Computed values

As2Se3 (C2/m), sheet, 2 layers by rev-vdW-DF2 => electron affinity 4.52 eV
zinc-blende CdSe (F-43m), (110) surface, 4.3 Å film by GGA-PBEsol => ionisation energy 5.73 eV [observed: CdSe (phase not stated): ionisation energy 6.62 eV (single crystal, (110) face, 1x1 surface)]
CoWP (Pnma), (001) surface, 6.7 Å film by GGA-PBE => surface energy per unit area 2.45 J/m^2
AgAu2 (Immm, No. 71), neutral gold vacancy defect (VAu), Ag-rich environment, 27 atoms per supercell by SevenNet-0 (machine-learned potential) => energy of formation 0.46 eV
BrMg2P (11-20) surface (R3m, No. 160), 12.7 Å thin film by PBE+D3 => electron affinity 4.48 eV
N2NbTi (001) surface (I4_1/amd, No. 141), 6.4 Å thin film by GGA-PBEsol => surface energy per unit area 1.54 J/m^2
Nb4NiSi (P4/mcc, No. 124) by LAK => DOS within ~0.4 eV of EF 0.750 states/eV per atom
CLaLi3Se (11-20) surface (P3m1, No. 156), 8.1 Å thin film by HSE06@PBE => ionisation energy 3.60 eV
AsNbPTa (010) surface (Imm2, No. 44), 8.5 Å thin film by GGA-PBE => ⟨dNN⟩ 2.531 Å, film thickness measured between the outermost atomic centers 7.100 Å, shortest nearest-neighbor distance 2.475 Å
ordered Mg0.5Zn0.5O (P-4m2, No. 115), antimony on the magnesium site (SbMg), 1 of 8 replaced by r²SCAN (remark: doubtful: it includes the strain energy of another functional's geometry) => substitution energy 6.49 eV
perovskite CaMnO3 (100) surface (Pnma, No. 62), 7.9 Å thin film by LDA (remark: not the ground state) => surface energy per unit area 1.58 J/m^2
InPd3 (111) surface (Pm-3m, No. 221), 9.1 Å thin film by r²SCAN => DOS within ~0.2 eV of EF 0.709 states/eV per atom
hexagonal close-packed Lu (0001) surface, 10.7 Å thin film by PBEsol+SOC => DOS within ~0.2 eV of EF 2.062 states/eV per atom
HgSeTeZn (P3m1, No. 156) by SevenNet-l3i5 (machine-learned potential) => C44 12.25 GPa, ν_VRH 0.340, longitudinal sound velocity vl (polycrystalline) 3.003 km s⁻¹, polycrystalline shear wave velocity 1.477 km s⁻¹, Debye characteristic temperature from elastic data 158.8 K
KYC4 (C2/m), (010) surface, 5.8 Å film by LDA => electron affinity 3.51 eV
As2Ga3N (11-20) surface (P3m1, No. 156), 5.6 Å thin film by GGA-PBE => calculated lowest direct bandgap 0.859 eV
Ga2In2SeTe3, two-dimensional structure by HSE (remark: doubtful) => electron affinity 3.46 eV
Al2C2Nb3Ti (P3m1, No. 156), neutral niobium vacancy defect (VNb) (site 2 of 3), calculated in a cell of 32 atoms by r²SCAN => DOS within ~0.4 eV of EF 0.314 states/eV per atom
Ag3Li (10-10) surface (P6_3/mmc, No. 194), 9.8 Å thin film by GGA-PBE => vacuum work function 4.17 eV
AlGa3N6Sc2 (P31m, No. 157) by GW (G0W0@PBE) => calculated electronic band gap 3.53 eV
SnGeS4, sheet by GGA-PBEsol => unit-cell edge length a 3.518 Å, lattice parameter b 6.112 Å, ⟨dNN⟩ 2.446 Å, thickness between the outermost atoms 2.901 Å, S–neighbour distance averaged over the 3 closest atoms 2.489 Å
Re7B3 (P63mc), neutral B vacancy, 40-atom cell by GGA-PBEsol => DOS within ~0.4 eV of EF 0.534 states/eV per atom
HfO4Si (F-43m, No. 216) by PBE0@PBE => calculated lowest direct bandgap 7.148 eV
Cl2KTl (10-10) surface (P-3m1, No. 164), 15.0 Å thin film by HSE06@PBE => calculated electronic band gap 4.61 eV